DFT results

According to DFT (r2SCAN), the magnesium antimonide MgSb2 (P-3m1) has a theoretical density of 5.39 g/cm3, an atomization energy per atom of 2.28 eV per atom and an electronic DOS g(E_F) of 0.452 per eV per atom.